Calculated properties

alpha-GeTe in R3m, Ti on Ge's site
functional: hybrid DFT (HSE06)
minimum Ti–Te interatomic distance in charge state +1: 2.85 Å
Ti dopant offset from the lattice site at q = +1: 0.33 Å
minimum Ti–Te interatomic distance in charge state 0: 2.88 Å
Ti dopant offset from the lattice site at q = 0: 0.21 Å

α-molybdenum ditelluride, Ti dopant on a Mo site
functional: DD-RSH-CAM
minimum Ti–Te interatomic distance in charge state 0: 2.71 Å
Ti dopant offset from the lattice site at q = 0: 0.04 Å
minimum Ti–Te interatomic distance in charge state -1: 2.72 Å
Ti dopant offset from the lattice site at q = -1: 0.04 Å